Simulation summary

KCaBe2(BO3)2F (P-31c) | r²SCAN | ab-plane hole mass 2.4 m0